First-principles data

Compound  System  Method  Remark  Result
gaseous PHCl2⁺  doublet, cation of: dichlorophosphine  ωB97X-D3(BJ)  -  harmonic frequency 1 of 6 (lowest to highest) 215 cm⁻¹; harmonic frequency 2 of 6 (lowest to highest) 599 cm⁻¹; harmonic frequency 3 of 6 (lowest to highest) 689 cm⁻¹; harmonic frequency 4 of 6 (lowest to highest) 698 cm⁻¹; harmonic frequency 5 of 6 (lowest to highest) 880 cm⁻¹; harmonic frequency 6 of 6 (lowest to highest) 2465 cm⁻¹
HfO2 layer on the (001) surface of germanium  Ge atom (bonded to 4 Ge at 2.45 to 2.46 Å; 7.6 Å into the Ge from the interface) in a stack  PBEsol ΔSCF on HSE06 geometries  atoms' shifts narrowly missed their lab check; one small model of the interface  Ge 2p binding energy shift relative to the average inside the Ge layer 0.00 eV; initial-state Ge 2p CLS (vs. Ge interior average) 0.00 eV; final-state (relaxation) component of the Ge 2p chemical shift referenced to the mean peak position inside the germanium 0.00 eV